{"compound": "clean GaN(10-10)", "system": "surface Ga atom (bonded to 3 N, and to Cl of the adsorbate; 0.1 Å below the adsorbate-free surface's top heavy atom; Ga-N 1.84 to 1.95 Å, Ga-adsorbate Cl 2.34 Å; one of 2 alike) beside intact adsorbed TaCl5, coverage 1.01 × 10¹⁴ cm⁻²", "method": "HSE06 ΔSCF on r2SCAN+rVV10 geometries", "remark": "its lab check passed, but had no case like this; partly dissociated, with a bond stretched by over 18%", "Ga 2p3/2 core-level shift with respect to the substrate line [eV]": 0.31}
{"compound": "hydroxylated (010) surface of β-Ga2O3 with OH densities of 5.8 nm⁻² (terminal) and 5.8 nm⁻² (bridging)", "system": "surface Ga atom (bonded to 5 O, and to Cl of the adsorbate; 1.8 Å below the adsorbate-free surface's top heavy atom) beside reacted SiMe3Cl (split into C3H9Si (on O) and Cl (on Ga)), coverage 0.73 × 10¹⁴ cm⁻²", "method": "HSE06 ΔSCF on r2SCAN+rVV10 geometries", "remark": "its lab check passed, but had no case like this; other products may be lower", "Ga 2p3/2 core-level shift with respect to the substrate line [eV]": 0.02}
{"compound": "Si(100)-(2×1):H,OH with one of each on every dimer and all OH along the same edge of the row", "system": "Ga atom (in C2H6Ga; bonded to 2 C, and to 2 O of the surface) of the adsorbed product of the step O-H* + GaMe3 → O-GaMe2* + CH4, coverage 0.85 × 10¹⁴ cm⁻²", "method": "HSE06 ΔSCF on r2SCAN+rVV10 geometries", "remark": "not checked against measurements; the surface is metastable, as it has a lower form; the product may have lower forms", "ΔBE(Ga 2p3/2) relative to Ga bonded to 3 C in GaMe3(g) [eV]": -1.27}